NbTiCN (P4/mmm) by SCAN -> electronic density of states near the Fermi level (within about 0.2 eV) 0.372 states/eV per atom, average Fermi velocity 7.433 10⁵ m/s